DFT results

PBEsol+D3(BJ) gives the La-Ga compound LaGa3 (space group C2/m) a density of states N(E) averaged over approximately E_F ± 0.2 eV of 0.250 states/eV per atom.